1. YAlWS6 (space group P312): LMBJ me* 0.38 m_0
2. In2Te5 (space group I4/m): DFT (r2SCAN) (remark: doubtful) me* 0.32 m_0